crystal & system & method & remark & result \\
\hline
hydroxylated ($\bar{1}$11) surface of monoclinic HfO$_2$ with terminal and bridging OH coverages of 2.3 and 2.3 nm⁻², respectively & reaction O-H* + HfCl4 → O-HfCl3* + HCl, cell footprint 1.31 nm² & HSE06-D3(BJ)//r²SCAN+rVV10 & r2SCAN+rVV10 missed its lab check on barriers; the saddle may be that of another motion & transition-state energy relative to the adsorbed state 0.58 eV; TS energy relative to separated reactants -2.66 eV; highest barrier measured from an on-path minimum 0.65 eV \\
clean Ru(0001) surface & reaction [C6H5N]H* + HfCp(NMe2)3 → [C6H5N]Hf(C5H5)(NMe2)2* + HNMe2 (HfCp(NMe2)3 = (cyclopentadienyl)tris(dimethylamido)hafnium) at a full inhibitor layer of aniline (bound by aniline → C6H6N* + ½ H2; 1.9 per nm²), cell footprint 1.57 nm² & r²SCAN+rVV10 & not checked against measurements & TS energy relative to separated reactants -0.36 eV; transition-state energy relative to the adsorbed state 0.80 eV; energy of the adsorbed products relative to the separated reactants -0.86 eV; ΔE, separated reactants → separated products -0.77 eV \\